According to r2SCAN meta-GGA, BaZn3Sn3 (R-3m, No. 166) has a first-neighbor distance r(Zn–Zn) of 2.56 Å, a Zn–Sn nearest-neighbor distance of 2.80 Å and a Ba–Zn nearest-neighbor distance of 3.54 Å.
According to r2SCAN meta-GGA, SrBiNbO6 (P-31c) has an effective mass of electrons of 0.77 m₀.
According to r²SCAN+rVV10, B2 CsBr has an energy above hull (E_hull) of 0.0 meV/atom, a cohesive energy per atom of 3.19 eV/atom and a volumetric mass density of 4.57 g cm⁻³. In the lab, CsBr (Pm-3m) shows a cohesive energy of 3.05 eV per atom (from formation heats) and a density of 4.43 g/cm³ (initial density of shock specimen).
According to r2SCAN meta-GGA, Ag3Au4Ga (Immm, No. 71) has a N(E_F) of 0.28 per eV per atom.